Simulation summary

r²SCAN gives Ce-substituted Pca2₁ ZrO2, 6.25% of cation sites (-3% biaxially strained (001) film, disorder represented by a single Zr30Ce2O64 SQS, concerted polarization flip along the tetragonal pathway) (remark: not checked against measurements) a switching barrier of 36.3 meV per formula unit, an energy of the reversed state relative to the start, with the dopants left in place of 2.9 meV per formula unit and a spontaneous polarization (half the charge switched along c) of 59.3 μC/cm².